Calculated properties

Task: estimate the r2SCAN+rVV10 result for chalcopyrite ZnSiSb$_{2}$.
Answer: density ρ 5.16 g cm⁻³ and cohesive energy per atom 3.02 eV/atom

Task: estimate the r2SCAN result for Mn$_{3}$Te in Pmmn, no. 59.
Answer: density ρ 5.80 g cm⁻³, ΔE vs. competing phases 137 meV per atom, cohesive energy per atom 3.16 eV/atom and DOS at E$_{F}$ 0.34 per eV per atom

Measurements on Mo2B (I4/mcm) find a density of 9.254 g/cm³ (X-ray density).
Task: estimate the r2SCAN result for CuAl2-type dimolybdenum boride.
Answer: density ρ 9.24 g cm⁻³, ΔE vs. competing phases 24 meV per atom, cohesive energy per atom 6.14 eV/atom and DOS at E$_{F}$ 0.66 per eV per atom

Experiment gives CuSe (klockmannite, P63/mmc) a density of 6.122 g/cm³ (298 K, X-ray density).
Q: What does HSE06+D3 give for copper monoselenide in P6$_{3}$/mmc, no. 194?
A: The density ρ is 6.11 g cm⁻³ and the ΔE vs. competing phases is 106 meV per atom.

Q: What does r2SCAN+U+rVV10 give for CoAl(BO$_{3}$)$_{2}$ in R-3, no. 148?
A: The density ρ is 4.31 g cm⁻³ and the ΔE vs. competing phases is 18 meV per atom.

Q: What does r2SCAN+U give for CuBa2TeO6 in P-1, triclinic?
A: The density ρ is 6.56 g cm⁻³.

Q: What does r2SCAN+U+rVV10 give for MgTiCl$_{6}$ in P-31m, no. 162?
A: The density ρ is 2.38 g cm⁻³ and the ΔE vs. competing phases is 66 meV per atom.

Task: estimate the r2SCAN result for Li7B8C8 in P-3m1.
Answer: density ρ 2.11 g cm⁻³, ΔE vs. competing phases 42 meV per atom, cohesive energy per atom 5.66 eV/atom and DOS at E$_{F}$ 0.22 per eV per atom

Task: estimate the rev-vdW-DF2 result for Pd$_{2}$TeSe$_{2}$ in R-3m, no. 166.
Answer: density ρ 7.87 g cm⁻³, ΔE vs. competing phases 53 meV per atom and DOS at E$_{F}$ 0.39 per eV per atom

Task: estimate the r2SCAN result for Sr$_{2}$La$_{3}$B$_{24}$H$_{4}$ in I4/mmm, no. 139.
Answer: density ρ 4.12 g cm⁻³, ΔE vs. competing phases 15 meV per atom, cohesive energy per atom 5.83 eV/atom and DOS at E$_{F}$ 0.08 per eV per atom

Task: estimate the r2SCAN result for Zr4B6S in P-6m2.
Answer: density ρ 6.04 g cm⁻³, ΔE vs. competing phases 25 meV per atom, cohesive energy per atom 6.90 eV/atom and DOS at E$_{F}$ 0.11 per eV per atom

Task: estimate the r2SCAN result for ZrTa$_{2}$C$_{2}$ in Immm, no. 71.
Answer: density ρ 11.36 g cm⁻³, ΔE vs. competing phases 50 meV per atom, cohesive energy per atom 8.14 eV/atom and DOS at E$_{F}$ 0.29 per eV per atom

Q: What does r2SCAN give for YWB$_{4}$ in Pbam, no. 55?
A: The density ρ is 8.25 g cm⁻³, the ΔE vs. competing phases is -40 meV per atom, the cohesive energy per atom is 6.77 eV/atom and the DOS at E$_{F}$ is 0.03 per eV per atom.

Task: estimate the r2SCAN+rVV10 result for titanium triselenide in P2$_{1}$/m, no. 11.
Answer: density ρ 5.42 g cm⁻³, ΔE vs. competing phases 13 meV per atom and cohesive energy per atom 4.21 eV/atom

Task: estimate the r2SCAN result for Sc$_{7}$O$_{2}$N$_{5}$ in R-3m, no. 166.
Answer: density ρ 4.38 g cm⁻³, ΔE vs. competing phases 10 meV per atom, cohesive energy per atom 6.67 eV/atom and DOS at E$_{F}$ 0.17 per eV per atom

Q: What does r2SCAN give for Zn$_{5}$SeS$_{4}$ in I-4m2, no. 119?
A: The density ρ is 4.39 g cm⁻³, the ΔE vs. competing phases is 6 meV per atom and the cohesive energy per atom is 3.11 eV/atom.

Q: What does r2SCAN+rVV10 give for Sn$_{5}$Te$_{4}$I in I4/m, no. 87?
A: The density ρ is 6.24 g cm⁻³, the ΔE vs. competing phases is 104 meV per atom, the cohesive energy per atom is 3.08 eV/atom and the DOS at E$_{F}$ is 0.61 per eV per atom.

Task: estimate the r2SCAN+rVV10 result for HgSnSe$_{2}$ in P3m1, no. 156.
Answer: density ρ 6.98 g cm⁻³, ΔE vs. competing phases 50 meV per atom and cohesive energy per atom 2.70 eV/atom

Q: What does r2SCAN give for TaWMo$_{2}$ in Fm-3m, no. 225?
A: The density ρ is 14.30 g cm⁻³, the ΔE vs. competing phases is 2 meV per atom, the cohesive energy per atom is 6.94 eV/atom and the DOS at E$_{F}$ is 0.47 per eV per atom.

Q: What does r2SCAN give for Ba8In8O19 in Cm?
A: The density ρ is 6.34 g cm⁻³, the ΔE vs. competing phases is 15 meV per atom and the cohesive energy per atom is 4.84 eV/atom.

Task: estimate the r2SCAN result for HfTiTaNbCN$_{3}$ in Pmmm, no. 47.
Answer: density ρ 10.64 g cm⁻³, cohesive energy per atom 7.28 eV/atom and DOS at E$_{F}$ 0.40 per eV per atom

Task: estimate the r2SCAN result for TiPt$_{7}$BeSi in I4mm, no. 107.
Answer: density ρ 16.34 g cm⁻³, ΔE vs. competing phases 12 meV per atom, cohesive energy per atom 6.07 eV/atom and DOS at E$_{F}$ 0.44 per eV per atom

Measurements on NaBF4 (Cmcm) find a density of 2.47 g/cm³ (orthorhombic, 293 K).
Q: What does rev-vdW-DF2 give for ferruccite (sodium fluoborate)?
A: The density ρ is 2.53 g cm⁻³ and the ΔE vs. competing phases is -180 meV per atom.

Task: estimate the r2SCAN result for Ge$_{3}$O$_{3}$N$_{2}$ in Pbam, no. 55.
Answer: density ρ 5.33 g cm⁻³, ΔE vs. competing phases 87 meV per atom and cohesive energy per atom 4.72 eV/atom

Q: What does vdW-DF-cx give for GeMoSe$_{4}$ in P-3m1, no. 164?
A: The density ρ is 6.33 g cm⁻³, the ΔE vs. competing phases is 79 meV per atom and the DOS at E$_{F}$ is 0.21 per eV per atom.

Task: estimate the r2SCAN+rVV10 result for CaSnSe$_{2}$ in R-3m, no. 166.
Answer: density ρ 4.91 g cm⁻³, ΔE vs. competing phases 73 meV per atom and cohesive energy per atom 4.11 eV/atom

Q: What does r2SCAN give for WSi2N4 in P63/mmc?
A: The density ρ is 6.71 g cm⁻³, the ΔE vs. competing phases is -74 meV per atom and the cohesive energy per atom is 6.32 eV/atom.

Task: estimate the r2SCAN result for CuPt-ordered GaAlAs$_{2}$.
Answer: density ρ 4.48 g cm⁻³, ΔE vs. competing phases 3 meV per atom and cohesive energy per atom 3.58 eV/atom

Task: estimate the r2SCAN+U result for TlCuO in P4/nmm, no. 129.
Answer: density ρ 7.89 g cm⁻³ and ΔE vs. competing phases 26 meV per atom

In the lab, Tl2S5 (P212121) shows a density of 5.18 g/cm³ (single crystal, directly measured density).
Task: estimate the r2SCAN+rVV10 result for thallium pentasulfide in P2$_{1}$2$_{1}$2$_{1}$, no. 19.
Answer: density ρ 5.25 g cm⁻³, ΔE vs. competing phases -12 meV per atom and cohesive energy per atom 3.07 eV/atom

Q: What does r2SCAN give for Bi$_{8}$TiF$_{6}$ in P42$_{1}$2, no. 90?
A: The density ρ is 7.20 g cm⁻³ and the cohesive energy per atom is 3.50 eV/atom.

Q: What does r2SCAN give for Zn$_{3}$BeSi$_{2}$O$_{8}$ in R3, no. 146?
A: The density ρ is 4.05 g cm⁻³, the ΔE vs. competing phases is 18 meV per atom and the cohesive energy per atom is 5.31 eV/atom.